Calculated properties

The reaction Ga(CH3)2* + H* → GaCH3* + CH4(g) (elimination from an adsorbed fragment; the group's CH3 leaves with the other site's H) at the two atoms of one dimer (Ge-Ga(CH3)2 and Ge-H) on otherwise H-passivated Ge(001)-2×1 surface (2.56 nm² cell) was studied in r2SCAN+rVV10, where its transition-state interatomic distance of the C–H bond made in the reaction equals 1.48 Å, its transition-state interatomic distance of the Ga–C bond broken in the reaction equals 2.18 Å, its transition-state interatomic distance of the Ge–H bond broken in the reaction equals 1.92 Å and its lower limit of the transition-state imaginary frequency equals 1220 cm^-1.

The reaction Ga(CH3)2* + H* → GaCH3* + CH4(g) (elimination from an adsorbed fragment; the group's CH3 leaves with the other site's H) at two bonded surface atoms (Ge-Ga(CH3)2 and Ge-H) on (110)-oriented Si with an otherwise H-saturated surface (1.25 nm² cell) was studied in r2SCAN+rVV10, where its TS bond length of the new C-H bond equals 1.44 Å, its saddle-point distance R(Ga···C) of the bond broken in the reaction equals 2.19 Å, its saddle-point distance R(Ge···H) of the bond broken in the reaction equals 1.86 Å and its lower limit of the transition-state imaginary vibrational frequency equals 1158 cm^-1.